crystal; symmetry; case; method; remark; result
amorphous InGaZnO4 generated with a cooling rate of 270 K/ps; -; "O atom (neighbours Zn at 2.09 Å (which has 4 O), In at 2.11 Å (5 O), In at 2.19 Å (6 O), In at 2.22 Å (5 O); 2.65 Å from the defect) at an O vacancy (charge 0; the missing O was bonded to 2 In and 1 Ga; nearest metals Ga at 1.7 Å, In at 2.0 Å, In at 2.5 Å, Zn at 2.9 Å and In at 3.0 Å)"; r2SCAN ΔSCF; "not checked against measurements; a learned potential made the glass"; E_B(O 1s) − ⟨E_B(O 1s, defect-free film)⟩ 0.14 eV
H/Si0.5Ge0.5(100)-(2×1) with two H per dimer, one on each atom; -; "O atom (in C3H7O; bonded to C, and to Si of the surface) of reacted acetone (turned into C3H7O (with H from the slab, on Si)), adsorption density 0.82 nm⁻²"; r2SCAN ΔSCF on r2SCAN+rVV10 geometries; "not checked against measurements; one random arrangement of the alloy; other products may be lower"; "core-level O 1s binding-energy shift (relative to O bonded to C in gaseous acetone) -1.68 eV; initial-state part of the O 1s shift (relative to O bonded to C in gaseous acetone) 0.69 eV; final-state (screening) part of the O 1s shift (relative to O bonded to C in gaseous acetone) -2.37 eV"
amorphous In-Ga-Zn oxide (In:Ga:Zn = 2:1:2); -; "O atom (neighbours Zn at 1.99 Å (which has 3 O), Zn at 2.00 Å (4 O), Zn at 2.01 Å (5 O), In at 2.27 Å (5 O); 2.97 Å from the defect) at an O vacancy holding one H (charge -1; as H on metal; the missing O was bonded to 1 In, 1 Ga and 1 Zn; nearest metals Ga at 1.9 Å, Zn at 1.9 Å, In at 2.2 Å, In at 3.5 Å and Ga at 3.5 Å)"; r2SCAN ΔSCF; "not checked against measurements; a learned potential made the glass; it may ionize in a larger cell; metals trap two of the electrons, and in HSE06 such forms are almost never as stable as charge +1; without the cell's charged background, about 0.2 eV higher per unit of positive charge"; E_B(O 1s) − ⟨E_B(O 1s, defect-free film)⟩ -0.14 eV
amorphous mixed oxide of indium, gallium and zinc in the atomic proportions 3:1:2; -; "O atom (neighbours Ga at 1.86 Å (which has 4 O), In at 2.11 Å (5 O), In at 2.22 Å (5 O); 3.56 Å from the defect) at an O vacancy holding one H (charge -1; as H on metal; the missing O was bonded to 4 In; nearest metals In at 1.9 Å, In at 2.0 Å, In at 2.3 Å, In at 2.3 Å and Ga at 3.5 Å)"; HSE06 ΔSCF on r2SCAN geometries; "not checked against measurements; a learned potential made the glass; metals trap two of the electrons, and in HSE06 such forms are almost never as stable as charge +1; without the cell's charged background, about 0.2 eV higher per unit of positive charge"; E_B(O 1s) − ⟨E_B(O 1s, defect-free film)⟩ -0.37 eV
TaN(001)/a-Al2O3/TaN(001) stack with 4.8 extra O atoms per nm²; -; "O atom (bonded to 1 Al at 1.75 Å and 1 Ta at 1.86 Å with an angle of 132°; 3.4 Å from the defect's centre; 2.0 Å into the amorphous Al2O3 from the electrode's outer plane) at an O vacancy (2.0 Å into the amorphous Al2O3 from the electrode's outer plane) in a stack"; r2SCAN ΔSCF; "atoms' shifts narrowly missed their lab check; one small model of the interface; the stack has a lower, rebuilt form; a lower structure may be missing"; O 1s core-level shift relative to the same atom in the defect-free structure 0.49 eV
pristine Cu(111); -; "O atom (in MoO2; bonded to Mo, and to Cu of the surface) of the adsorbed product of the step MoO2Cl* → MoO2* + Cl* (earlier: MoO2Cl2 dissociates at its bond to Cl), adsorption density 1.14 nm⁻²"; PBEsol ΔSCF on r2SCAN+rVV10 geometries; "not checked against measurements; the product may have lower forms"; O 1s binding energy shift relative to O bonded to Mo in gas-phase MoO2Cl2 (work function of the adsorbate-free surface added) -3.83 eV
Ga2O3 in the amorphous phase; -; O atom (neighbours Ga at 1.86 Å (which has 5 O), Ga at 1.90 Å (5 O), Ga at 1.91 Å (4 O)), defect-free, melt-quenched sample 1; r2SCAN ΔSCF; "not checked against measurements; a learned potential made the glass"; E_B(O 1s) − ⟨E_B(O 1s, defect-free film)⟩ -0.10 eV
SiO2/Si(001) interface at a compressive biaxial strain of 1.5%; -; "O atom (bonded to 3 Si at 1.76 to 1.86 Å; 2.6 Å from the defect's centre; 1.6 Å into the Si from the interface) at interstitial H (charge +1; 0.5 Å into the amorphous SiO2 from the interface) in a stack"; PBEsol ΔSCF on HSE06 geometries; "atoms' shifts narrowly missed their lab check; one small model of the interface; includes a wider rearrangement of the stack; a final state kept from drawing electrons into an empty level"; "O 1s core-level shift relative to the same atom in the defect-free structure 2.00 eV; initial-state O 1s binding energy shift relative to the same atom in the defect-free structure 2.44 eV; final-state contribution to the O 1s core-level shift relative to the same atom without the defect -0.44 eV"
hydroxylated m-ZrO2(-111) at a bridging OH coverage of 4.5 nm⁻²; -; "O atom (bonded to H and C, and to Zr of the surface; donating an H bond to O) of intact adsorbed hexafluoroacetylacetone (enol), adsorption density 0.75 nm⁻²"; HSE06 ΔSCF on r2SCAN+rVV10 geometries; "not checked against measurements; at best metastable, as a reacted form is lower; a bond of the surface opens"; core-level O 1s binding-energy shift (relative to O bonded to H and C in gaseous Hhfac) -2.34 eV
amorphous Al2O3 with an amorphous HfO2 overlayer; -; "O atom (bonded to 1 Al at 1.83 Å and 2 Hf at 2.06 to 2.12 Å; 1.6 Å from the defect's centre; 1.3 Å into the amorphous HfO2 from the interface) at an O vacancy (charge +2; 1.7 Å into the amorphous HfO2 from the interface) in a stack"; r2SCAN ΔSCF on HSE06 geometries; "atoms' shifts narrowly missed their lab check; one small model of the interface; includes a wider rearrangement of the stack"; ΔE_B(O 1s) referenced to the average line position inside the a-HfO2 layer without the defect 0.92 eV
alpha-quartz SiO2; P3221; C_{Si}–P_{Si} complex, charge +1, atom: O with 1 P at 1.47 Å, 1.5 Å from the defect; HSE06 ΔSCF on r2SCAN geometries; such values missed their lab check; ΔE_B(O 1s) relative to the perfect crystal -0.67 eV
atomistic model 4 of SiO2 on the basal planes of 4H-SiC; -; "O atom (bonded to 2 Si at 1.63 to 1.65 Å with an angle of 131°; 3.0 Å from the defect's centre; 0.9 Å into the amorphous SiO2 from the interface at the Si face (0001) of 4H-SiC) at a regular C-C bond with added H (charge -1; 0.5 Å into the 4H-SiC from the interface at the Si face (0001) of 4H-SiC) in a stack"; r2SCAN ΔSCF on HSE06 geometries; "atoms' shifts narrowly missed their lab check; one small model of the interface; the named bond stays whole, and another breaks"; O 1s core-level shift relative to the same atom in the defect-free structure -0.41 eV
amorphous mixed oxide of indium, gallium and zinc in the atomic proportions 2:3:1; -; O atom (neighbours Zn at 1.97 Å (which has 4 O), Zn at 2.05 Å (6 O), In at 2.08 Å (6 O), In at 2.09 Å (5 O)), defect-free, melt-quenched sample 1; LAK ΔSCF on r2SCAN geometries; "not checked against measurements; a learned potential made the glass"; E_B(O 1s) − ⟨E_B(O 1s, defect-free film)⟩ -0.57 eV
amorphous HfO2 capacitor with TiN(001) electrodes; -; "O atom (bonded to 2 Hf at 1.99 to 2.11 Å and 1 Ti at 2.11 Å; 2.1 Å into the amorphous HfO2 from the electrode's outer plane) in a stack"; r2SCAN ΔSCF; "atoms' shifts narrowly missed their lab check; one small model of the interface; the stack has a lower, rebuilt form; the shift's zero is unsure by a few tenths of an eV"; O 1s XPS chemical shift referenced to the average binding energy of amorphous HfO2 sites 3 to 5.5 Å from the metal -0.67 eV
amorphous oxide of In and Ga in the atomic ratio 1:5; -; "O atom (neighbours Ga at 1.84 Å (which has 4 O), Ga at 1.89 Å (4 O), In at 2.20 Å (5 O); 2.44 Å from the defect) at an O vacancy (charge +2; the missing O was bonded to 3 Ga; nearest metals Ga at 2.1 Å, Ga at 2.6 Å, Ga at 2.7 Å, Ga at 3.1 Å and Ga at 3.4 Å)"; HSE06 ΔSCF on r2SCAN geometries; "not checked against measurements; a learned potential made the glass; includes a lasting rearrangement of the glass; without the cell's charged background, about 0.2 eV higher per unit of positive charge"; E_B(O 1s) − ⟨E_B(O 1s, defect-free film)⟩ 0.38 eV
amorphous mixed oxide of indium, gallium and zinc in the atomic proportions 2:1:1; -; "O atom (neighbours Ga at 1.84 Å (which has 4 O), Zn at 1.92 Å (4 O), In at 2.17 Å (6 O), In at 2.59 Å (5 O); 2.63 Å from the defect) at an O vacancy (charge 0; the missing O was bonded to 2 In and 1 Ga; nearest metals In at 1.6 Å, In at 1.8 Å, In at 2.7 Å, Ga at 2.8 Å and Ga at 3.4 Å)"; r2SCAN ΔSCF; "not checked against measurements; a learned potential made the glass"; E_B(O 1s) − ⟨E_B(O 1s, defect-free film)⟩ 0.47 eV